Computed values

With r2SCAN, we obtain for tetragonal Pd12Sn3Si (P4/mmm) a Pd 4d orbital occupancy per atom of 9.3, a normalized first moment of the occupied Pd 4d projected density of states about EF of -2.75 eV, a Sn 5s orbital occupancy per atom of 1.4, a normalized first moment of the occupied Sn 5s projected density of states about EF of -7.43 eV, a Sn 5p orbital occupancy per atom of 2.4 and a normalized first moment of the occupied Sn 5p projected density of states about EF of -4.20 eV. With r2SCAN, we obtain for hexagonal Hf3NiRh2Ga3 (P-62m) a Ga 4s orbital occupancy per atom of 1.1, a normalized first moment of the occupied Ga 4s projected density of states about EF of -6.89 eV, a Ga 4p orbital occupancy per atom of 2.4 and a normalized first moment of the occupied Ga 4p projected density of states about EF of -3.03 eV.